Computed values

Within HSE06, a (010) slab of MgSiPAs (Cc) (16.5 Å slab) is found to have a calculated direct band gap of 1.679 eV.
Rb2TeO2F4 (C2/m) was studied in vdW-DF3-opt1, where its calculated direct band gap equals 3.172 eV.